Calculations on the Nb2CN (100) surface (space group C2/m, No. 12) (slab thickness = 6.7 Å) with RPBE (remark: doubtful: it includes the strain energy of another functional's geometry) yield a surface energy of 1.27 J m⁻². With PET-OMat-S (machine-learned potential), we obtain for the Mg2AsI (11-20) surface (space group R3m, No. 160) (slab thickness = 11.2 Å) a surface energy of 0.26 J m⁻². With SevenNet-0 (machine-learned potential), we obtain for the Au2AlSn (11-20) surface (space group P-6m2, No. 187) (slab thickness = 8.2 Å) a surface energy of 0.45 J m⁻². Calculations on the (110) surface of RuGe (space group Pm-3m) (10.6 Å film) with PET-OMAD-S (machine-learned potential) yield a surface energy of 1.34 J m⁻². Calculations on the Zn3S2Se (11-20) surface (space group P3m1, No. 156) (slab thickness = 3.9 Å) with PET-OMat-S (machine-learned potential) yield a surface energy of 0.27 J m⁻². Calculations on the (110) surface of BeFeCoSi (space group F-43m) (5.6 Å film) with SevenNet-0 (machine-learned potential) yield a surface energy of 2.08 J m⁻². With EAM (force field), we obtain for the (001) surface of Co (space group Fm-3m) (8.8 Å film) a surface energy of 2.42 J m⁻². When Co (Fm-3m) is measured, the mean surface energy is 2.282 J/m² (high temperature, near melting point). Calculations on the (11-20) surface of NbMoN2 (space group P-6m2) (8.9 Å film) with DFT-PBE yield a surface energy of 1.58 J m⁻². Calculations on the Sn2CdSeTe2 (010) surface (space group P2_1/m, No. 11) (slab thickness = 6.6 Å) with DFT-PBE yield a surface energy of 0.28 J m⁻². With RPBE, we obtain for the chalcopyrite copper aluminum diselenide (110) surface (space group I-42d, No. 122) (slab thickness = 10.0 Å) (remark: doubtful: it includes the strain energy of another functional's geometry) a surface energy of 0.30 J m⁻². With DFT-PBEsol, we obtain for the Ta2Nb2C3 (11-20) surface (space group R3m, No. 160) (slab thickness = 4.7 Å) a surface energy of 3.49 J m⁻². With DFT-PBEsol, we obtain for the (100) surface plane of HfGeO4 (hafnium germanate) (space group Cmmm, No. 65) (slab thickness = 12.9 Å) a surface energy of 0.95 J m⁻². With EAM (force field), we obtain for the (100) surface of D022 TiAl3 (space group I4/mmm) (7.6 Å film) a surface energy of 0.99 J m⁻². Calculations on the (10-10) surface of Hf3As2S3 (space group P-62m) (6.2 Å film) with DFT-PBE (remark: doubtful: it includes the strain energy of another functional's geometry) yield a surface energy of 1.58 J m⁻². Calculations on the dhcp aluminum (0001) surface (space group P6_3/mmc, No. 194) (slab thickness = 11.8 Å) with DFT (LDA) yield a surface energy of 0.98 J m⁻². Experimentally, Al (Fm-3m) has a mean surface energy of 1.14 J/m² (in ultra high vacuum or helium). Calculations on the (001) surface plane of TiSiO4 (titanium orthosilicate) (space group P2/c, No. 13) (slab thickness = 4.5 Å) with DFT-PBE (remark: doubtful: it includes the strain energy of another functional's geometry) yield a surface energy of 1.09 J m⁻². With PET-OMat-S (machine-learned potential), we obtain for the (11-20) surface of EuSnN2 (space group P3m1) (3.8 Å film) a surface energy of 0.60 J m⁻². With DFT-PBE, we obtain for the MgZn2S3 (010) surface (space group Cm, No. 8) (slab thickness = 11.5 Å) (remark: doubtful: it includes the strain energy of another functional's geometry) a surface energy of 0.48 J m⁻². Calculations on the Hf2CN (10-10) surface (space group P-3m1, No. 164) (slab thickness = 8.2 Å) with r2SCAN+SOC (remark: doubtful: it includes the strain energy of another functional's geometry) yield a surface energy of 2.68 J m⁻². Calculations on the WMo6 (110) surface (space group C2/m, No. 12) (slab thickness = 4.3 Å) with PET-OMat-S (machine-learned potential) yield a surface energy of 2.86 J m⁻². Calculations on the Zr2CN (10-10) surface (space group R-3m, No. 166) (slab thickness = 5.7 Å) with DFT-PBEsol yield a surface energy of 3.44 J m⁻². Calculations on the Pt2Si3 (0001) surface (space group P6_3/mmc, No. 194) (slab thickness = 18.1 Å) with DFT-PBE yield a surface energy of 1.11 J m⁻². With PBEsol+D3, we obtain for the ordered Mg0.5Zn0.5O (11-20) surface (space group P3m1, No. 156) (slab thickness = 4.9 Å) (remark: doubtful: it includes the strain energy of another functional's geometry) a surface energy of 1.64 J m⁻². With PET-OMat-S (machine-learned potential), we obtain for the NbIrSi (001) surface (space group Pnma, No. 62) (slab thickness = 7.3 Å) a surface energy of 2.63 J m⁻². Calculations on the Sc2AlN3 (10-10) surface (space group P-3m1, No. 164) (slab thickness = 5.4 Å) with DFT-PBEsol (remark: doubtful: it includes the strain energy of another functional's geometry) yield a surface energy of 2.63 J m⁻². Calculations on the ScVSi4 (110) surface (space group F222, No. 22) (slab thickness = 8.4 Å) with revPBE (remark: doubtful: it includes the strain energy of another functional's geometry) yield a surface energy of 1.65 J m⁻². With DFT (LDA), we obtain for the ordered Cd0.2Zn0.8Se (100) surface (space group I-4m2, No. 119) (slab thickness = 4.1 Å) (remark: doubtful: it includes the strain energy of another functional's geometry) a surface energy of 0.49 J m⁻². Calculations on the (110) surface of BN (space group F-43m) (14.0 Å film) with DFT-PBEsol yield a surface energy of 3.20 J m⁻². With revPBE+D3(BJ), we obtain for the (10-10) surface plane of GaN (gallium nitride) (slab thickness = 5.5 Å) (remark: doubtful: it includes the strain energy of another functional's geometry) a surface energy of 2.14 J m⁻². With DFT (LDA), we obtain for the CaMgO4 (001) surface (space group P2_1/c, No. 14) (slab thickness = 7.7 Å) (remark: doubtful: it includes the strain energy of another functional's geometry) a surface energy of 0.87 J m⁻². Calculations on the GaAl2 (001) surface (space group Immm, No. 71) (slab thickness = 4.3 Å) with DFT-r2SCAN (remark: doubtful: it includes the strain energy of another functional's geometry) yield a surface energy of 1.01 J m⁻². Calculations on the ordered Ba0.5Ca0.5F2 (11-20) surface (space group R-3m, No. 166) (slab thickness = 6.2 Å) with PET-OMat-S (machine-learned potential) yield a surface energy of 0.39 J m⁻².